Calculated properties

## HF-treated Al$_2$O$_3$(0001) (alpha phase, bare before treatment, 5.1 molecules adsorbed per nm²), 1.37 nm² cell
r2SCAN+rVV10 results
remark: a rebuilt layer, which a real surface needn't reach; from a provisional projection
arithmetic mean of the H-O ICOHP over added H atoms bonded to 1 O: -9.26 eV
mean hydrogen–oxygen bond order (ICOBI) for added hydrogen bound to 1 O: 0.78